crystal; system; method; remark; O-Hf bond distance [Å]; r(O_surf–Mo_ads) [Å]
a-HfO₂ (6.7 F/nm²); "surface O atom (bonded to Hf, and to Mo of the adsorbate; 2.5 Å below the adsorbate-free surface's top heavy atom) beside intact adsorbed MoF6, coverage 0.84 per nm²"; r²SCAN+rVV10; "one small patch, and a learned potential made the glass; the surface is metastable, as it has a lower form; a bond of the surface opens"; 2.31; 1.77